DFT results

formula, case, method, remark, I_IR per cell (E ⊥ surface) [km/mol]
"hydroxylated α-cristobalite SiO2(101) (single silanols, 4.9 OH/nm²)", "band of the O-H stretch of weakly hydrogen-bonded OH bonded to Si (3 modes per cell) at the reacting site after the step O-SiMe3* + Si2Cl6 → O-Si(SiCl3)Cl2* + SiMe3Cl (earlier: SiMe3(NMe2) binds at O-H and loses NMe2 as HNMe2; SiCl3 = trichlorosilyl), 1.6 nm² per periodic cell", r²SCAN+rVV10, not checked against measurements; the product may have lower forms, 100